First-principles data

According to PBEsol, Ge at the bcc Mo Σ17 (530)[001] symmetric tilt grain boundary (0.87 nm² per solute atom) (remark: the same calculation in r2SCAN missed its lab check) has a solute segregation energy to the lowest-energy site from a substitutional site in bulk Mo (negative if bound) of -0.54 eV.